Q: What does PBEsol give for Mg1 Te2 Zn1 in P3m1?
A: The softest optical mode frequency at q = 0 (negative if unstable) is 27.78 cm^-1, the relative permittivity ε_r (electronic contribution, averaged over directions) is 7.171 and the direction-averaged n(0) is 2.678.

Task: estimate the r²SCAN result for Au in Fm-3m.
Answer: density of states N(E) averaged over approximately E_F ± 0.2 eV 0.263 states/eV per atom and mean Fermi velocity ⟨v_F⟩ 14.48 10⁵ m/s

Task: estimate the PET-OMat-S (machine-learned potential) result for Nb3W4Mo in Cmm2 (+2% biaxial strain in the (001) plane).
Answer: V/N 17.2 Å³/atom

Measurements on unstrained SiC (4H, P63mc) find a band gap of 3.26 eV (300 K).
Task: estimate the HSE06@PBE result for 4H-SiC in P63mc (+3% biaxial strain in the (0001) plane).
Answer: calculated energy gap 2.92 eV

Task: estimate the PBE result for C2 Nb1 Si1 in Pm.
Answer: density of states N(E) averaged over approximately E_F ± 0.4 eV 0.320 states/eV per atom

Q: What does PBE0 give for rhombohedral ScF₃ in R3̄c?
A: The calculated energy gap is 9.43 eV.

Experiment gives SrSe (NaCl type, Fm-3m) at ambient pressure an optical gap of 3.73 eV (300 K, absorption edge).
Task: estimate the PBEsol+SOC result for B1 SrSe (pressure: 2 GPa).
Answer: calculated energy gap 1.90 eV

Task: estimate the LAK result for SnP3 in R-3m.
Answer: density of states N(E) averaged over approximately E_F ± 0.2 eV 0.205 states/eV per atom

Q: What does r²SCAN give for ZrCo6Ge3Si3 in P-6m2 (at 3 GPa)?
A: The density of states N(E) averaged over approximately E_F ± 0.4 eV is 0.550 states/eV per atom.

Q: What does PBE give for Ba2 Nb1 O6 Ti1 in P4/mmm (remark: doubtful: it includes the strain energy of another functional's geometry)?
A: The E_form is -3.11 eV per atom.

Task: estimate the r²SCAN result for BiCuSeO in P4/nmm (remark: without LO-TO splitting).
Answer: maximum zone-center phonon frequency (no LO-TO splitting) 419 cm^-1

Q: What does SevenNet-l3i5 (machine-learned potential) give for Co4 Ge1 Mg1 in P6̄m2?
A: The E_form is 0.02 eV per atom.

Task: estimate the HSE06 result for Hf1 S4 V1 in P3̄m1.
Answer: maximum spin magnetic moment on a single atom 1.252 Bohr magnetons

Task: estimate the PET-MAD-S 1.6 (machine-learned potential) result for C1 N1 Ti4 in I4̄m2 (under biaxial strain of +1% in the (001) plane, other dimensions fixed).
Answer: ΔE vs. the undeformed cell 3.627 meV/atom and half-trace of the in-plane stress tensor (compression negative) 4.383 GPa

As measured, unstrained Al2S3 (α, P61) has a band gap of 4.1 eV (300 K).
Task: estimate the HSE06@PBE result for alpha-Al₂S₃ (under biaxial strain of +2% in the (0001) plane).
Answer: calculated direct band gap 4.292 eV

Q: What does PBE give for gamma-ZrH (pressure: 12 GPa)?
A: The softest optical mode frequency at q = 0 (negative if unstable) is 151.7 cm^-1.

Task: estimate the SevenNet-0 (machine-learned potential) result for Co2 Cu4 Pt1 Ru1 in P4mm (remark: without LO-TO splitting).
Answer: maximum zone-center phonon frequency (no LO-TO splitting) 251 cm^-1

Experimentally, unstrained Bi3 Sr5 (Mn5Si3 type, P63/mcm) has a = 9.63, c = 7.63 Å (X-ray diffraction) and a density of 5.77 g/cm³ (X-ray diffraction).
Q: What does PBEsol give for Bi3 Sr5 in P6₃/mcm (uniaxial strain ε = +2.25% along [11̄00])?
A: The cell parameter a is 9.794 Å, the c-axis length is 7.363 Å, the volumetric mass density is 5.861 g cm⁻³, the average nearest-neighbor distance ⟨d_NN⟩ is 3.362 Å, the minimum first-shell coordination distance d_min of Bi is 3.307 Å and the maximum first-shell bond length around bismuth is 4.267 Å.

Task: estimate the PET-OMAD-S (machine-learned potential) result for cubic perovskite SrWO₃.
Answer: G_Hill 60.05 GPa, Young's modulus E in the Hill approximation 164.2 GPa, elastic stiffness constant C11 377.5 GPa, elastic stiffness constant C12 119.6 GPa, elastic stiffness constant C44 33.96 GPa and Hill-averaged Poisson ratio 0.367

Task: estimate the PBE result for Ba3Ti2SnO9 in Cmmm (-1% biaxial strain in the (001) plane).
Answer: calculated energy gap 2.24 eV

Task: estimate the PBEsol result for Ag1 Ga1 O1 S1 in Pmm2 (under biaxial strain of -1.2% in the (010) plane).
Answer: V/N 16.7 Å³/atom

Q: What does WC give for Cl1 Cu3 S3 Te1 in R3m (under biaxial strain of +3% in the (0001) plane)?
A: The calculated energy gap is 0.48 eV.

Task: estimate the PBE+D3(BJ) result for S4 Sn1 V1 in P2/m (under biaxial strain of -0.75% in the (100) plane) (remark: not the ground state).
Answer: cell parameter a 5.458 Å, lattice constant b 3.412 Å, c-axis length 6.228 Å, volumetric mass density 4.265 g cm⁻³, average nearest-neighbor distance ⟨d_NN⟩ 2.408 Å and minimum first-shell coordination distance d_min of V 2.374 Å

Task: estimate the LDA result for cubic perovskite CsPbI₃.
Answer: electron effective mass m* 0.12 m_e